Calculated properties

Formula  Symmetry  Theory  Result
K2Mn3(HPO3)4  R-3m  r2SCAN+U  avg. Bader charge (K) 0.88 e; avg. Bader charge (Mn) 1.60 e; avg. Bader charge (H) -0.59 e; avg. Bader charge (P) 3.66 e; avg. Bader charge (O) -1.57 e
lanthanum rhodium iridium boride (La2Rh2Ir3B4)  Fmmm  DFT (r2SCAN)  avg. Bader charge (La) 1.59 e; avg. Bader charge (Rh) -0.50 e; avg. Bader charge (Ir) -0.62 e; avg. Bader charge (B) -0.08 e
Hf3Ti2Rh3 intermetallic  P6_3/mcm  DFT (r2SCAN)  avg. Bader charge (Hf) 1.31 e; avg. Bader charge (Ti) 1.20 e; avg. Bader charge (Rh) -2.11 e
HfNbZn4 intermetallic  F-43m  DFT (r2SCAN)  avg. Bader charge (Hf) 1.29 e; avg. Bader charge (Nb) 0.50 e; avg. Bader charge (Zn) -0.45 e
cesium silver bromide (Cs3Ag2Br7)  I4/mmm  r2SCAN+rVV10  avg. Bader charge (Cs) 0.85 e; avg. Bader charge (Ag) 0.65 e; avg. Bader charge (Br) -0.55 e
C13H19NO2  P-1  r2SCAN+rVV10  avg. Bader charge (C) 0.22 e; avg. Bader charge (H) 0.05 e; avg. Bader charge (O) -1.23 e; avg. Bader charge (N) -1.36 e
Nb3Te2Se4  P3m1  r2SCAN+rVV10  avg. Bader charge (Nb) 1.42 e; avg. Bader charge (Te) -0.55 e; avg. Bader charge (Se) -0.79 e
CaZn13 intermetallic  Fm-3c  DFT (r2SCAN)  avg. Bader charge (Ca) 1.44 e; avg. Bader charge (Zn) -0.11 e
RbBa2AcF8  I-4m2  DFT (r2SCAN)  avg. Bader charge (Rb) 0.90 e; avg. Bader charge (Ba) 1.72 e; avg. Bader charge (Ac) 2.48 e; avg. Bader charge (F) -0.85 e
Ni5PtZn2 intermetallic  Cmmm  DFT (r2SCAN)  avg. Bader charge (Ni) -0.01 e; avg. Bader charge (Pt) -0.81 e; avg. Bader charge (Zn) 0.42 e
Sc2Pt2Ga3Al intermetallic  Cm  DFT (r2SCAN)  avg. Bader charge (Sc) 1.61 e; avg. Bader charge (Pt) -2.29 e; avg. Bader charge (Ga) -0.08 e; avg. Bader charge (Al) 1.59 e
C12H14CoN4O4S2  P-1  r2SCAN+rVV10  avg. Bader charge (Co) 1.46 e; avg. Bader charge (C) 0.23 e; avg. Bader charge (O) -0.97 e; avg. Bader charge (N) -1.11 e; avg. Bader charge (H) 0.27 e; avg. Bader charge (S) 0.16 e
Rb3OBr  Pm-3m  r2SCAN+rVV10  avg. Bader charge (Rb) 0.79 e; avg. Bader charge (O) -1.52 e; avg. Bader charge (Br) -0.85 e
barium nickel iridium silicide (BaNiIrSi2)  I-4m2  DFT (r2SCAN)  avg. Bader charge (Ba) 1.27 e; avg. Bader charge (Ni) -0.23 e; avg. Bader charge (Ir) -1.98 e; avg. Bader charge (Si) 0.47 e
YCuBi2 intermetallic  P4/nmm  r2SCAN+rVV10  avg. Bader charge (Y) 1.63 e; avg. Bader charge (Cu) -0.25 e; avg. Bader charge (Bi) -0.69 e
Ba2Pt6GeSi  C2/m  DFT (r2SCAN)  avg. Bader charge (Ba) 1.38 e; avg. Bader charge (Pt) -0.74 e; avg. Bader charge (Ge) 0.44 e; avg. Bader charge (Si) 1.27 e
KCrSnS4  Pm  DFT (r2SCAN)  avg. Bader charge (K) 0.84 e; avg. Bader charge (Cr) 1.43 e; avg. Bader charge (Sn) 1.71 e; avg. Bader charge (S) -1.00 e
Sr4SiP4  P42/nmc  r2SCAN+rVV10  avg. Bader charge (Sr) 1.43 e; avg. Bader charge (Si) 1.72 e; avg. Bader charge (P) -1.86 e
iron tantalum oxide (Fe4Ta2O9)  Cc  r2SCAN+U  avg. Bader charge (Fe) 1.49 e; avg. Bader charge (Ta) 2.96 e; avg. Bader charge (O) -1.32 e
CuNi2Se4  Cmmm  DFT (r2SCAN)  avg. Bader charge (Cu) 0.46 e; avg. Bader charge (Ni) 0.52 e; avg. Bader charge (Se) -0.38 e
TiTaPt2 intermetallic  P4/mmm  DFT (r2SCAN)  avg. Bader charge (Ti) 1.40 e; avg. Bader charge (Ta) 1.18 e; avg. Bader charge (Pt) -1.29 e
Mg6CoGa2 intermetallic  Imm2  DFT (r2SCAN)  avg. Bader charge (Mg) 1.44 e; avg. Bader charge (Co) -3.75 e; avg. Bader charge (Ga) -2.44 e
BaCa4Pd2  Ima2  DFT (r2SCAN)  avg. Bader charge (Ba) 0.85 e; avg. Bader charge (Ca) 0.96 e; avg. Bader charge (Pd) -2.35 e
Mg3(OH)2F4  Pnnm  DFT (r2SCAN)  avg. Bader charge (Mg) 1.78 e; avg. Bader charge (O) -1.46 e; avg. Bader charge (H) 0.60 e; avg. Bader charge (F) -0.91 e
Mn3O4(OH)2  C2/m  r2SCAN+U  avg. Bader charge (Mn) 1.92 e; avg. Bader charge (O) -1.17 e; avg. Bader charge (H) 0.63 e
tantalum boride (Ta8B11)  Imm2  DFT (r2SCAN)  avg. Bader charge (Ta) 1.32 e; avg. Bader charge (B) -0.96 e
calcium cobalt phosphide (CaCoP)  P4/nmm  r2SCAN+rVV10  avg. Bader charge (Ca) 1.26 e; avg. Bader charge (Co) 0.03 e; avg. Bader charge (P) -1.30 e
TiCoPtAl intermetallic  F-43m  DFT (r2SCAN)  avg. Bader charge (Ti) 1.50 e; avg. Bader charge (Co) -0.57 e; avg. Bader charge (Pt) -2.78 e; avg. Bader charge (Al) 1.85 e
TlVO2(SO4)·3H2O  P21  DFT (r2SCAN)  avg. Bader charge (Tl) 0.89 e; avg. Bader charge (V) 2.30 e; avg. Bader charge (H) 0.64 e; avg. Bader charge (S) 4.08 e; avg. Bader charge (O) -1.23 e
lithium iron tungsten oxide (Li2FeW2O8)  P-1  r2SCAN+U  avg. Bader charge (Li) 0.91 e; avg. Bader charge (Fe) 1.56 e; avg. Bader charge (W) 3.15 e; avg. Bader charge (O) -1.21 e
MnAg3Au4 intermetallic  I4/mmm  DFT (r2SCAN)  avg. Bader charge (Mn) 1.04 e; avg. Bader charge (Ag) 0.15 e; avg. Bader charge (Au) -0.37 e
A-site-ordered perovskite BaLaCo2O6  P4/mmm  r2SCAN+U  avg. Bader charge (Ba) 1.58 e; avg. Bader charge (La) 2.19 e; avg. Bader charge (Co) 1.73 e; avg. Bader charge (O) -1.21 e